Simulation summary

vdW-DF-cx gives Ni3RhAl8 (Pm-3m) (remark: doubtful: it includes the strain energy of another functional's geometry) an energy of mixing from RhAl2 and NiAl2 in the Fm-3m structure of 4.889 meV/atom.